Simulation summary

* non-crystalline In-Ga oxide of metal composition In:Ga = 1:2, O atom (neighbours Ga at 1.79 Å (which has 4 O), Ga at 1.97 Å (5 O), In at 2.11 Å (6 O)), defect-free quenched configuration #7, spectral broadening 1 eV, measured ZnO peak used as the energy calibration standard: r2SCAN with half a core hole (remark: such values missed their lab check; a learned potential made the glass) photon energy at which the O K-edge absorption cross section first reaches 0.25 Mb 532.48 eV, O K-edge absorption centroid position in the 528–548 eV window 539.17 eV, location of the 1st of 4 maxima in the O K-edge absorption cross-section 534.5 eV, O K-edge absorption peak energy (2nd of 4 peaks) 535.7 eV, O K-edge absorption peak energy (3rd of 4 peaks) 541.4 eV, energy position of peak 4 of 4 in the O K-edge X-ray absorption near-edge structure 544.5 eV
* HBr/GaAs(110) (8.9 molecules nm⁻² adsorbed on the clean surface), surface area of 1.35 nm² per cell: RPBE//r2SCAN+rVV10 (remark: a rebuilt layer, which a real surface needn't reach; r2SCAN+rVV10 missed its lab check on level shifts) surface-modification-induced change in vacuum level relative to the electrostatic potential at the slab center 0.32 eV
* amorphous mixed oxide of indium, gallium and zinc in the atomic proportions 4:1:1, O atom (bonded to 1 In, 1 Ga and 1 Zn; 3.74 Å from the defect) at an O vacancy with one H 3.2 Å away (charge -1; as H on metal; the missing O was bonded to 2 In, 1 Ga and 1 Zn; the metals nearest to the vacant site are Ga at 1.5 Å, In at 1.9 Å, In at 2.1 Å, Ga at 3.7 Å and In at 3.8 Å): DFT-r2SCAN (remark: not checked against measurements; a learned potential made the glass; it may ionize in a larger cell; metals trap two of the electrons, and in HSE06 such forms are almost never as stable as charge +1; includes a lasting rearrangement of the glass; without the cell's charged background, about 0.2 eV higher per unit of positive charge; with the core hole its sign may differ) O 1s XPS binding energy shift (initial-state approximation) referenced to the mean of all O sites in the defect-free film 0.09 eV, initial-state O 1s core-level shift (CLS) from the same atom's binding energy in the pristine structure -0.20 eV
* a parallel bilayer of GaSe-type AlSe on ZrS2 midway between AbC AbbA and AbC BccB stacking, sites lettered from the bottom, anions in capitals, strained to a common lattice: r2SCAN+rVV10 (remark: not checked against measurements) energy relative to AbC AbbA stacking 18.00 meV per unit cell, distance from the top atomic plane of the lower layer to the bottom atomic plane of the upper layer 3.290 Å, electrostatic potential jump from the vacuum below to the vacuum above 93.0 mV
* 4H-silicon carbide, complex of Si-site vanadium and an interstitial H atom, 4H polytype, charge -1, spin 1/2, on the hexagonal site of Si, about Cs symmetry, nucleus: Si with 4 C at 1.87 to 1.92 Å and 1 H at 1.92 Å, 2.98 Å from the atom with the most spin, mean of 2 alike: PBEsol on HSE06 geometries (remark: a mean over unlike nuclei or directions; the isotropic part lacks core polarization) ²⁹Si isotropic hyperfine coupling constant -30.4 MHz, anisotropic ²⁹Si hyperfine constant b (A∥ = a + 2b) -1.40 MHz
* Ni (nickel) in Fm-3m, [011]-oriented step edge on the (100) face, obtained from the unreconstructed stepped (3 -1 1) surface with single-layer steps and 3.7 Å terraces: DFT-PBEsol (remark: such dipoles came out smaller than the few measured ones) step dipole moment per repeat unit (positive when it reduces the work function) 0.065 D
* the reaction Co(CO)3(NO)* → Co(CO)3* + NO* on Si-terminated CoSi2(111) precovered with 2.7 N(CH3)2 per nm², 1.12 nm² cell: harmonic transition-state theory on rev-vdW-DF2 (remark: this method missed its lab check on clean surfaces' barriers; DFT didn't follow the whole path; may be too fast, as any rise to the separated fragments isn't counted) base-10 logarithm of the forward reaction rate constant in s⁻¹ at 200 °C 9.0, base-10 logarithm of the forward reaction rate constant in s⁻¹ at 300 °C 9.4, base-10 logarithm of the forward reaction rate constant in s⁻¹ at 400 °C 9.7
* amorphous Al3O3N, reaction Al-O + H2 → Al-H + H-O of one molecule with one Al-O bond, at one 1.74 Å bond picked for a low transition state, with the attacked Al bonded to 3 O and 1 N, and the leaving O to 3 Al at angles of 117° and 126° to the bond: transition-state theory on r2SCAN+rVV10 (remark: not checked against measurements; a learned potential made the glass; the search is unsure in glasses with a metal; the attacked bond doesn't fully break; no tunnelling or back reaction) log₁₀ of the elementary-step rate constant in s⁻¹ once the molecule has reached the bond, at 400 °C 7.4, decadic logarithm of the rate in s⁻¹, normalised per bond, with the dissolved molecules in equilibrium with 1 bar of gas at 400 °C -3.8, log₁₀ of the elementary-step rate constant in s⁻¹ once the molecule has reached the bond, at 900 °C 9.5, decadic logarithm of the rate in s⁻¹, normalised per bond, with the dissolved molecules in equilibrium with 1 bar of gas at 900 °C 0.5